1. K12WO6 (R-3): r²SCAN, for the best-conducting or the mean polarisation lowest plasmon energy for the most conductive or the average polarisation 2.26 eV
2. orthorhombic ZnSnN2 (Pna21), temperature: 300: Boltzmann equation in PET-MAD, on a structure that the potential relaxed and DFT didn't direction-averaged lattice thermal conductivity at 300 K from the phonon BTE with a machine-learning interatomic potential 46.24 W/(m K), largest principal value of the lattice thermal conductivity tensor at 300 K (machine learning interatomic potential, phonon BTE) 48.36 W/(m K), lowest principal lattice thermal conductivity (LTC) at 300 K from a phonon BTE calculation with a machine learning potential (MLP) 43.38 W/(m K), max-to-min anisotropy ratio of the phonon thermal conductivity at 300 K from BTE calculations with a machine-learned force field 1.11, κ_L,avg (300 K, isotopically pure, BTE, MLIP) 53.26 W/(m K), mean frequency-normalised phonon linewidth at 300 K from MLIP-based Boltzmann transport 0.45 %
3. Al4SnGeSb4 (R3m): r²SCAN+rVV10 atomic volume 29 Å³/atom
4. Sr4Dy4AgCu2AuTe6Se6 (Pm): r²SCAN+rVV10 decomposition energy ΔE_d (compound minus competing phases) 5 meV/atom
5. Y5Sn2Te5 (I4/mmm): r²SCAN, for the best-conducting or the mean polarisation (remark: above a zero of ε1 at 1.74 eV that is too damped to count) lowest plasmon energy for the most conductive or the average polarisation 15.36 eV
6. Sr2MgH4F2 (I4/mmm): DFT (r2SCAN) (remark: or more) electron effective mass in the heaviest direction 50 mₑ
7. YCo2B2 (Fddd): DFT (r2SCAN) density ρ 6.38 g/cm3, decomposition energy ΔE_d (compound minus competing phases) 52 meV/atom, cohesion energy 5.65 eV per atom, N(E_F) 0.41 per eV per atom
8. YTc4Si2 (Cmmm): r²SCAN+rVV10 B_0 181 GPa
9. WMoN4 (P-6m2): DFT (r2SCAN) atomic volume 9 Å³/atom
10. CsGaSBr2 (P-1): hybrid DFT (HSE06) atomic volume 40 Å³/atom
11. Mg8Ni3Mn2O13 (P-1): r²SCAN+U enthalpy of formation -2.5 eV per atom
12. zinc-blende GaSb, temperature: 300: DFT (r2SCAN) largest principal value of the r2SCAN BTE lattice thermal conductivity tensor at 300 K 37.71 W/(m K), average LTC at 300 K excluding isotope scattering, from r2SCAN Boltzmann transport calculations 38.56 W/(m K), Γ_4ph/Γ_total of heat-carrying phonons at 300 K (r2SCAN, BTE) 19.0 %, cutoff MFP giving half of the total lattice thermal conductivity at 300 K by the BTE with the r2SCAN meta-GGA 655.3 nm, κ_L along a at 300 K (BTE, r2SCAN) 37.71 W/(m K), κ_L along b at 300 K (r2SCAN, phonon BTE) 37.71 W/(m K); vs measured: thermal conductivity 0.33 W/(cm K) (cubic, 300 K)
13. orthorhombic BeSiN2, temperature: 300: Boltzmann equation in r²SCAN κ_l,avg at T = 300 K (r²SCAN) 144.5 W/(m K), lattice contribution to the thermal conductivity along the least conducting axis at 300 K, calculated by solving the BTE with the r²SCAN functional 140.41 W/(m K), κ_ph anisotropy ratio (max/min, 300 K, r2SCAN-BTE) 1.05, mean relative phonon linewidth at 300 K (BTE, r2SCAN) 0.16 %, wave-like tunneling fraction of the lattice thermal conductivity at 300 K from the Boltzmann transport equation with r2SCAN 0.18 %
14. CaLa2Si2S2 (R-3m): DFT (r2SCAN) enthalpy of formation -1.7 eV per atom
15. Sr3TeO6 (I41/a), temperature: 300: DFT (r2SCAN) largest principal value of the r2SCAN BTE lattice thermal conductivity tensor at 300 K 0.81 W/(m K), average LTC at 300 K excluding isotope scattering, from r2SCAN Boltzmann transport calculations 0.76 W/(m K), Γ_4ph/Γ_total of heat-carrying phonons at 300 K (r2SCAN, BTE) 15.8 %, cutoff MFP giving half of the total lattice thermal conductivity at 300 K by the BTE with the r2SCAN meta-GGA 3.1 nm, κ_L along a at 300 K (BTE, r2SCAN) 0.81 W/(m K), κ_L along b at 300 K (r2SCAN, phonon BTE) 0.81 W/(m K)
16. In2Ta4O11 (R-3c): Meep, on r²SCAN with the gap of HSE06 ER of the wire-grid polarizer (WGP) at 248 nm 24.3 dB, wire grid polarizer transmission (248 nm) 47 %